DFT results

In₅GaTe₄Se₂, two-dimensional (2D) nanosheet
functional: PBE
remark: doubtful: it includes the strain energy of another functional's geometry
E_mix (reference: In₅GaSe₆ and In₅GaTe₆ sheets of the same type): 2.869 meV atom⁻¹